Simulation summary

## AsTe2 (C2/m)
HSE06 results
remark: doubtful: it includes the strain energy of another functional's geometry
enthalpy of formation: 0.04 eV per atom

## FeCoPt3Ni4 (Cm)
HSE12 results
calculated E_gap: 0.00 eV

## HgZn5Te6 (P3m1), neutral antisite Zn on the Te sublattice (Zn_Te) (site 3 of 6), 36-atom supercell, elemental reference states
r2SCAN results
E_f: 3.84 eV

## Ba6Zn2HgIn3 (Immm)
r2SCAN-L results
electronic density of states near the Fermi level (within about 0.4 eV): 0.744 states/eV per atom

## Ni3GeSi2 (P21/m), neutral Ge-on-Ni antisite (next to 1 Ge, 4 Ni and 5 Si), 24-atom cell, from the pure elements
TM results
remark: doubtful: it includes the strain energy of another functional's geometry
E_f: 3.28 eV

## Zr3GaN (Cmcm), (110) surface, 6.4 Å film
r2SCAN results
electronic density of states near the Fermi level (within about 0.2 eV): 0.951 states/eV per atom

## RhPt2Zn (I4/mmm), (100)-oriented surface, 5.8-Å-thick slab
WC results
net magnetic moment μ: 0.00 μB per atom

## HfZr3Sb2As2 (P3m1), neutral Zr vacancy (site 2 of 3), 32-atom cell, from the pure elements
rev-vdW-DF2 results
remark: doubtful: it includes the strain energy of another functional's geometry
E_f: 2.87 eV

## HgTlCl (P4/nmm)
PBEsol results
compression modulus: 24 GPa

## CaZn2Al2, (100) film, about 8 Å thick
PBEsol results
remark: doubtful
electronic density of states near the Fermi level (within about 0.2 eV): 0.455 states/eV per atom

## WMo5Ir4Pt2 (Pmm2)
PBEsol results
electronic density of states near the Fermi level (within about 0.4 eV): 0.641 states/eV per atom

## α-MgCl2 (R-3m), sheet, 2 layers
LDA results
electron band mass: 0.36 m₀